Calculated properties

Q: What does r2SCAN+rVV10 give for the C2CrMo3N2 (11-20) surface (P3m1) (7.0 Å film) (remark: doubtful)?
A: The N(E) within ~0.2 eV of EF is 0.476 states/eV per atom, the degree of spin polarisation around EF is 1.40 % and the maximum atom-resolved spin moment is 1.998 μB.

Q: What does DFT (PBEsol) give for a substitutional Ga impurity at the Mo site (Ga_Mo) in A15 AlMo3 (Pm-3n) (1 in 24)?
A: The N(E) within ~0.4 eV of EF is 0.505 states/eV per atom.

Q: What does HSE06 hybrid DFT give for the N2STh2 (11-20) surface (P-3m1) (12.0 Å film)?
A: The E_surf is 1.27 J m⁻².

Q: What does rVV10 give for BSe (R3m)?
A: The calculated smallest valence-to-conduction band gap at the same k-point is 2.918 eV.